We ran B3LYP-D4/C-PCM with 12 explicit outer waters on the [CrO₂(C₂O₄)(H₂O)₂] species in an aqueous medium (octahedral, singlet, ligand bound by 2 carboxyl O; ligand, in any protonation state: oxalate) (remark: a species may have a lower form) and found that its Cr–O(ligand carboxyl) bond distance (mean) is 1.975 angstrom, its average Cr=O bond length is 1.563 angstrom, its average Cr–O distance to the coordinated water molecules is 2.141 angstrom, its number of hydrogen bonds accepted from the solute by outer-shell water molecules is 4 and its nHB accepted from outer-shell waters is 4.